Simulation summary

| compound | symmetry | case | theory | remark | result | measured |
|---|---|---|---|---|---|---|
| anatase TiO2(001) hydroxylated to 4.7 terminal OH groups/nm² | - | surface Ti atom (bonded to 5 O, and to Cl of the adsorbate; 1.6 Å below the adsorbate-free surface's top heavy atom) beside the adsorbed product of the step O-H* + TiCl4 → O-TiCl3* + HCl, coverage 0.78 per nm² | r²SCAN on r²SCAN+rVV10 geometries | the real surface's full reconstruction is left out; the product may have lower forms | Bader effective charge of titanium in the ground state 2.31 e; Bader charge on Ti in the core-hole state, including the charge of the hole 2.09 e | - |
| slab model of the orthorhombic Pca21 ZrO2 (101) surface (free-standing, 8 cation layers) | - | polar axis c, at +3% biaxial strain, bare | PBEsol on r²SCAN+rVV10 geometries | not checked against measurements; includes the effect of the field from its faces' net charge; it may have no barrier to the lower form; only metastable | surface excess energy per unit area, averaged over both sides and referenced to the equally strained crystal 1.512 J m-2; formation energy from unstrained monoclinic (P21/c) bulk 584.7 meV per cation | - |
| bare W(110) | - | reaction Ru(tmm)(CO)3 → C7H5O3Ru* + H* (by C-H scission; Ru(tmm)(CO)3 = tricarbonyl(trimethylenemethane)ruthenium) at a full inhibitor layer of pyridine (bound by pyridine → C5H4N* + ½ H2; 4.7 per nm²), 1.48 nm² cell, gas at 10 Pa | transition-state theory on optB88-vdW//r²SCAN+rVV10 | not checked against measurements; assumes that the H is carried off; from a constrained structure, not a true saddle; the inhibitors move aside, over an unknown barrier; the top may be a constrained point on the way into the layer; with estimated vibrations | log₁₀ of the net reaction rate per surface site (s⁻¹) at 150 °C, side reactions ignored -28.6; log₁₀ of the net reaction rate per surface site (s⁻¹) at 250 °C, side reactions ignored -23.8; log₁₀ of the net reaction rate per surface site (s⁻¹) at 350 °C, side reactions ignored -20.5 | - |
| isolated K⁰–Pt⁰ atom pair | - | lowest electronic state found, relative to the separate atoms | scalar-relativistic MP2 | not checked against measurements; lacks spin-orbit coupling, which matters here | interatomic potential at 1.6 Å 6.701 eV; interatomic potential at 1.8 Å 0.950 eV; interatomic potential at 2 Å -1.209 eV; interatomic potential at 2.2 Å -1.741 eV | - |
| bare a-InGaZnO4 | - | surface In atom (bonded to 4 O, and to N of the adsorbate; 1.1 Å below the adsorbate-free surface's top heavy atom) beside intact adsorbed Sn(NMe2)4, coverage 0.86 per nm² | r²SCAN ΔSCF on r²SCAN+rVV10 geometries | its lab check passed, but had no case like this; one small patch, and a learned potential made the glass; its calibration, in a metal, may not carry over | BE(In 3d5/2) relative to E_vac of the surface prior to adsorption (single-line experimental calibration) 450.15 eV | - |
| gaseous Ta(NtBu)(NEt2)2 | - | name: (tert-butylimido)bis(diethylamido)tantalum | ωB97X-D3(BJ) | - | zero point energy (ZPE) 11.060 eV | - |
| the gas-phase dissociation In(CH2tBu)Cl2 → In(CH2tBu)Cl + Cl | - | - | B2GP-PLYP-D3(BJ)//ωB97X-D3(BJ) | not checked against measurements | bond dissociation energy at 0 K 3.89 eV | - |
| amorphous SiO2 with 4.1 OH per nm² | - | band of the rock of CH3 bonded to Si (the highest in wavenumber of 3 such; 3 modes per cell) at the reacting site after the step O-H* + SiMe3Cl → O-SiMe3* + HCl, 1.5 nm² cell | r²SCAN+rVV10 | one small patch, and a learned potential made the glass; the product may have lower forms | portion of the band attributable to the stated motion 65 % | - |
| decomposition of adsorbed SiI3N(C(CH3)(NCH3))(CH3) to adsorbed SiI2N(C(CH3)(NCH3))(CH3) and an adsorbed iodine atom on Si-terminated MnP-type RhSi(011) (lattice parameters b < a < c) | - | - | r²SCAN+rVV10//rev-vdW-DF2 | the same calculation in rev-vdW-DF2 missed its lab check; a lower, chelated state may have been missed | activation energy from the adsorbed reactant 0.06 eV | - |
| gas-phase dissociative ionization e⁻ + SbH(NHMe)2 → SbH(NHMe)⁺ + NHMe + 2 e⁻ | - | - | ωB97M-V//ωB97X-D3(BJ) | not checked against measurements | thermodynamic energy threshold E_thr at 0 K 9.40 eV | - |
| H atom transfer from adsorbed CH3N to the Si-terminated (112) surface of tetragonal MoSi2, leaving CH2N* | - | - | r²SCAN+rVV10//rev-vdW-DF2 | the same calculation in rev-vdW-DF2 missed its lab check; the surface itself rearranges; the barrier may be too low, as DFT didn't follow the whole path | activation energy from the adsorbed reactant 1.49 eV | - |
| dissociation of an isolated GeClBr3 molecule into GeBr3 and Cl⁻ upon capture of a free electron | - | - | r²SCAN-D4//ωB97X-D3(BJ) | not checked against measurements | thermodynamic energy threshold E_thr at 0 K -0.03 eV | - |
| Al(CH3)Br(ads) → Al(CH3)(ads) + Br(ads) on Al-terminated Al3Ta(110) | - | - | r²SCAN+rVV10//rev-vdW-DF2 | the same calculation in rev-vdW-DF2 missed its lab check; the saddle has no imaginary mode on a rigid slab; the top lies below the separated reactants or products | activation energy from the adsorbed reactant 0.39 eV | - |
| H-for-S substitution in a freestanding 1T-phase ZrS2 monolayer | - | - | hybrid DFT (HSE06) | a shallow level, mostly set by the cell's size; depends on the cell's size; such values missed their lab check | (+1/0) CTL above the VBM 1.81 eV; (+1/0) CTL below the CBM 0.24 eV; absolute (+1/0) transition level (vacuum level = 0) -5.30 eV | - |
| diamond-cubic Ge | - | substitutional Ni impurity (NiGe), net spin 2 μB at charge 0 and 1 μB at charge -1 | DD-r²SCAN | the spin is unsure | (0/-1) CTL above the VBM 0.20 eV; (0/-1) CTL below the CBM 0.50 eV | Ge (Fd-3m): defect level above the valence band = 0.36 eV (for Ni, 300 K, acceptor), defect level below the conduction band = 0.3 eV (for Ni, acceptor, upper level) |
| the product complex of the gas-phase abstraction ReCl5 + SiH3 → ReCl4 + SiH3Cl | - | quartet | PW6B95-D3(BJ)//ωB97X-D3(BJ) | not checked against measurements; strong spin-orbit coupling is left out | H − H(separated reactants) at 298 K -231.9 kJ/mol | - |
| atomic O adsorbed on Al/Ni-terminated NiAl(110) precovered with 8.5 CO per nm² | - | 0.94 nm² cell | r²SCAN+rVV10//rev-vdW-DF2 | the same calculation in rev-vdW-DF2 missed its lab check on clean surfaces; the surface itself rearranges | formation energy referenced to gas-phase H2O and H2 -1.00 eV; shift in adsorption energy vs. the clean surface (positive if weaker) -0.17 eV | - |
| beta-Si3N4 | - | P-C pair (PSi–CN), charge -1, spin 1/2, on the N site with 3 Si at a mean 1.74 Å, about Cs symmetry, nucleus: Si with 4 N at 1.68 to 1.74 Å, 3.0 Å from the atom with the most spin, mean of 2 alike | r²SCAN on HSE06 geometries | this charge is never the stable one; the isotropic part lacks core polarization | ²⁹Si isotropic hyperfine coupling constant -93.4 MHz; axial component b of the ²⁹Si hyperfine tensor (A∥ = a + 2b) -6.59 MHz | - |
| HfO2 | Pca21 | interstitial Ru | r²SCAN with HSE06 band edges | a lower state may be missing; a further charge may be stable | lowest value of q among the stable charge states -2 e | - |
| Pt_S point defect in suspended monolayer 2H-MoS2 | - | - | r²SCAN+rVV10 | - | ground-state charge for electron chemical potential at midgap 0.00 e | - |
| Si32C16O48H32 model of organosilicate glass (SiCOH) in which one bridge in four is CH2 | - | one NH3 molecule, at one cell's lowest site, centred 2.35 Å from the nearest atom of the undisturbed glass, closest contact H to O 2.16 Å, at rest | r²SCAN+rVV10 | the glass is a bond-switching model | net Bader charge on the molecule 0.02 e; length of the molecule's longest bond 1.021 Å; max. glass-atom displacement 0.08 Å; deformation energy of the glass 0.02 eV | - |
| gas-phase dissociative electron attachment e⁻ + InMe2(StBu) → InMe2 + StBu⁻ | - | - | ωB97M-V//ωB97X-D3(BJ) | not checked against measurements | thermodynamic energy threshold E_thr at 0 K 1.18 eV | - |
| (110) facet of RhAl, Al/Rh-terminated, with adsorbed CN | - | 1.01 nm² cell | rev-vdW-DF2 | not checked against measurements; may be far too high, as forms that rebuild the surface were set aside | adlayer energy of formation normalized per adsorbate, 11.9 adsorbates per nm², reference gases CH4, NH3 and H2 3.17 eV; adlayer energy of formation normalized per adsorbate, 13.8 adsorbates per nm², reference gases CH4, NH3 and H2 3.63 eV | - |
| Si(100)-(2×1) with one Si–OH and one Si–H per dimer and all Si–OH sites along the same edge of the row | - | reaction OH* + aniline → NHPh* + H2O, 1.18 nm² cell | optB88-vdW//r²SCAN+rVV10 | not checked against measurements | ΔE, separated reactants → adsorbed products -0.41 eV; ΔEr for non-interacting reactants going to non-interacting products 0.21 eV; product desorption energy 0.63 eV | - |
| the gas-phase dissociation SiCpF2 → SiF2 + Cp | - | - | CCSD(T)//ωB97X-D3(BJ) | not checked against measurements | bond dissociation energy at 0 K 1.02 eV | - |
| aqueous conversion of [Ga(C6H5N3)(OH)(H2O)4]²⁺ (octahedral, singlet, ligand bound by 1 ring N, protonated at ring N) to [Ga(C6H5N3)(OH)(H2O)3]²⁺ (trigonal bipyramidal, singlet, ligand bound by 1 ring N, protonated at ring N) | - | balanced by liquid water; ligand, in any protonation state: benzotriazole | PBE0-D3(BJ)/SMD//B3LYP-D4 with no outer waters | not checked against measurements | standard Gibbs free energy change at 25 °C 13.2 kJ/mol | - |
| boron interstitial at the coincident-site interface joining Al3Sc(111) to the O-terminated α-quartz-type SiO2(0001) face | - | one solute atom per 0.87 nm², matched at 3:4 surface cells, rotated by 30°, SiO2 strained by 1.7% and 1.7% | DFT (r2SCAN) | this method missed its lab check; an idealized interface, with no sites tried inside the SiO2; the partner has distorted; a lower structure may exist; the conductor would break within itself first; the fracture surfaces are metastable; the bare oxygen-rich face may have a lower form | Δ(2γ_int) per solute atom in the Rice-Wang model, solute on the Al3Sc fracture surface (negative = embrittling) 0.67 eV; segregation-induced change in W_sep per unit area (solute staying on the Al3Sc fracture surface) 0.12 J m-2 | - |
| cubic MgO (100) slab model (rock salt, Fm-3m, 8 cation layers, no substrate) | - | 2×2 cell, with 2 × (O replaced by 2 F) on each face per 35 Å² cell | r²SCAN+rVV10 | not checked against measurements | mean cation–anion bond length in cation layer 1 (numbered from the surface, average of the two faces) 1.931 Å; mean cation–anion bond length in cation layer 2 (numbered from the surface, average of the two faces) 2.103 Å; mean cation–anion bond length in cation layer 3 (numbered from the surface, average of the two faces) 2.095 Å; mean cation–anion bond length in cation layer 4 (numbered from the surface, average of the two faces) 2.094 Å | - |
| ligand exchange reaction [TiO(H2O)5]²⁺ + C2H5NO2 → [TiO(C2H5NO2)(H2O)4]²⁺ + H2O in water | - | ligand, in any protonation state: glycinate | r²SCAN-D4/SMD//B3LYP-D4 with no outer waters | not checked against measurements, and ωB97M-V/SMD's mean absolute error on binding constants is 8.1 log units | common logarithm of the reaction equilibrium constant at 25 °C 4.9 | - |
| reaction 2 Ru(Me-amd)2(CO)2(g) + 3 SiH2I2(g) → Ru2Si3(s) + 4 CH3NCCH2(g) + 4 HCN(g) + 4 CO(g) + 9 H2(g) + 3 I2(g) | - | Me-amd: N,N'-dimethylacetamidinate | CCSD(T) with measured sublimation enthalpies and rev-vdW-DF2's formation energy of the solid | - | reaction enthalpy at 298 K 14.78 eV | - |
| [TeCl2(OH)2(H2O)] in aqueous solution | - | distorted square pyramidal, singlet | B3LYP-D4/C-PCM with no outer waters | - | minimum Te–Cl bond length 2.497 Å; d_max(Te–Cl) 2.568 Å; minimum Te–OH bond distance 1.966 Å; max. tellurium–hydroxide bond length r(Te–OH) 1.983 Å; r(Te–O_water) 2.627 Å | - |
| the aqueous oxidation of the Si-Si bond of SiH2(OH)-Si(SiH3)2GeH3 (a cluster model of SiGe) by H2O2 | - | 3 further explicit waters, etchant at 1 mol/L, multistep oxidation | LC-ωPBE-D3(BJ)/SMD//B3LYP-D4 | this method missed its lab check | Gibbs free energy barrier at 25 °C (largest rise from the reactants or any preceding minimum) 107.7 kJ/mol; log10 of the pseudo-first-order Eyring rate constant per bond in s⁻¹ at 25 °C and 1 mol/L etchant -6.1 | - |